Calculated properties

[r²SCAN+rVV10] ZnSnO2 (space group Imma) (remark: doubtful): m_e* = 0.25 m₀
[r2SCAN] ordered Na0.5Li0.5S (space group P3m1): m_e* = 0.54 m₀
[WC] TlGa2P3 (space group I-4m2) (remark: doubtful: the gap is so narrow that the bands may be inverted): m_e* = 0.02 m₀
[PBE] SiO2 (silicon(IV) oxide) (space group I4/mmm), (001) biaxial strain, ε = +0.5%: m_e* = 0.58 m₀ [experiment: SiO2 (amorphous): electron mass 0.5 m_e (film, tunnelling effective mass, thermally grown thin oxide, Fowler-Nordheim tunnelling)]
[GLLB-SC] GeSb2STe3, nanosheet, in-plane uniaxial ε = -1.5%, ⊥ shortest lattice translation (remark: doubtful): m_e* = 0.28 m₀
[PBE+D3(BJ)] AlB5N6 (space group R32), (0001) biaxial strain, ε = +1%: m_e* = 1.02 m₀
[PBE] Sc2InN3 (space group P-3m1): m_e* = 0.36 m₀
[r2SCAN] MgHfTiO5 (space group Amm2) (remark: doubtful): m_e* = 3.07 m₀
[r²SCAN+rVV10] YSc4InN6 (space group Cm): m_e* = 0.32 m₀
[PBEsol+D3(BJ)] SnSiO4 (space group C2), at 1.5 GPa: m_e* = 0.87 m₀
[rVV10] GeBi2Sb2Te7 (space group P3m1) (remark: doubtful: the gap is so narrow that the bands may be inverted): m_e* = 0.11 m₀
[vdW-DF] Sr2ZrTiO6 (space group Amm2) (remark: doubtful): m_e* = 1.66 m₀
[WC] PbSiO3 (lead(II) metasilicate) (space group Pm-3m), (111) biaxial strain, ε = -1.6%: m_e* = 0.30 m₀
[r²SCAN+rVV10] Ca2Bi2Se5 (space group P-3m1): m_e* = 0.24 m₀
[GLLB-SC] SnSi3O8 (space group Cmmm), +3.38% shear strain between [010] and [001]: m_e* = 0.41 m₀
[LDA] Al4P2AsSb (space group Pmm2): m_e* = 0.27 m₀
[PBE] anatase titanium(IV) oxide: m_e* = 0.60 m₀ [experiment: electron mass 1 m_e (anatase, approximate)]
[PBE] MgZnO2 (space group P3m1), -0.75% uniaxial strain along [11-20]: m_e* = 0.27 m₀
[PBE+D3] Bi3SbS3Te3, sheet, +2% biaxial strain in its plane: m_e* = 0.11 m₀
[LDA] MgCd3Zn3Se7 (space group R3m), (0001) biaxial strain, ε = +4.5%: m_e* = 0.09 m₀
[PBE] PbSrTi2O6 (space group P4mm), on the lattice of BaSrTi2O6 (remark: doubtful): m_e* = 0.74 m₀
[optB88-vdW] B2NP (space group R3m): m_e* = 0.42 m₀
[rev-vdW-DF2] Ge2SbScTe5 (space group P3m1), uniaxial ε_[1-100] = +2%, ε_⊥ = 0 (remark: doubtful): m_e* = 0.17 m₀
[PBE] ordered K0.5Li0.5TaO3 (space group R32): m_e* = 0.48 m₀